DFT results

transition state of carbon in-diffusion at the (0001) surface of titanium, 1.9 C atoms per nm², between the lowest-energy surface and subsurface (depth ≤ 2.15 Å) sites; rev-vdW-DF2 (remark: magnetic, but relaxed without spin); maximum host-atom displacement Δr_max: 0.72 angstrom; host strain energy E_strain: 0.83 eV
N absorbed interstitially below the ferromagnetic Ni(111) surface, 2.1 N nm⁻², minimum-energy subsurface site no deeper than 2.15 Å; rev-vdW-DF2; maximum host-atom displacement Δr_max: 0.20 angstrom; host strain energy E_strain: 0.48 eV
interstitial oxygen just below the ruthenium (0001) surface, 6 O adatoms per cell (10.5 nm⁻²), the most weakly bound one moved to its preferred subsurface site no deeper than 2.15 Å while the rest remain adsorbed; rev-vdW-DF2; maximum host-atom displacement induced by all O atoms in the cell: 0.78 angstrom; substrate deformation energy per supercell caused by all its O atoms: 3.07 eV
interstitial fluorine just below the rhodium (100) surface, fluorine overlayer of 10.4 atoms/nm² (6 per cell), most loosely bound atom at its most stable interstitial site 2.15–4.3 Å deep, others left adsorbed; rev-vdW-DF2; maximum host-atom displacement induced by all F atoms in the cell: 0.52 angstrom; substrate deformation energy per supercell caused by all its F atoms: 3.00 eV
adatom of fluorine on the NiSi(010) surface terminated by a mixed nickel–silicon layer, axes b < a < c, the most weakly bound atom of an adsorbed layer of 10.4 F atoms/nm² (6 per cell), with the others left on the surface, most stable site; rev-vdW-DF2 (remark: metastable, as a structure with a displaced host atom lies lower); maximum host-atom displacement induced by all F atoms in the cell: 1.06 angstrom; substrate deformation energy per supercell caused by all its F atoms: 1.52 eV
B absorbed interstitially beneath the Si-terminated (10-11) surface of hexagonal MoSi2, energetically most favourable site 2.15–4.3 Å into the slab, at 1.4 B atoms per square nanometre; rev-vdW-DF2; maximum host-atom displacement Δr_max: 0.40 angstrom; host strain energy E_strain: 1.90 eV
atomic N on the Si-terminated MnP-type RhSi(011) surface, axes b < a < c, the most weakly bound atom of an adsorbed layer of 10.1 N atoms/nm² (8 per cell), with the others left on the surface, most stable site; rev-vdW-DF2 (remark: metastable, as a structure with a displaced host atom lies over 1 eV lower); maximum host-atom displacement induced by all N atoms in the cell: 1.14 angstrom; substrate deformation energy per supercell caused by all its N atoms: 6.34 eV
transition state of boron in-diffusion at the (111) surface of molybdenum, between the most stable absorbed states of B at depths ≤ 2.15 Å and 2.15–4.3 Å, at 1.9 atoms/nm²; rev-vdW-DF2; maximum host-atom displacement Δr_max: 0.45 angstrom; host strain energy E_strain: 2.47 eV
subsurface interstitial H under the W(110) surface, the most weakly bound atom of an adsorbed layer of 10.5 H atoms/nm² (6 per cell), with the others left on the surface, most stable site 2.15 to 4.3 Å deep; rev-vdW-DF2; maximum host-atom displacement induced by all H atoms in the cell: 0.11 angstrom; substrate deformation energy per supercell caused by all its H atoms: 0.29 eV
C/Co(0001) (ferromagnetic), most favorable site, 2.1 C atoms nm⁻²; rev-vdW-DF2; maximum host-atom displacement Δr_max: 0.08 angstrom; host strain energy E_strain: 0.11 eV